{"compound": "monoclinic CuCoWTi", "space_group": "#6", "method": "r2SCAN", "avg. 1NN shell distance (Co site) [Å]": 2.676}
{"compound": "ZrCo3Ge4", "space_group": "Pm", "method": "r2SCAN", "avg. 1NN shell distance (Co site) [Å]": 2.592}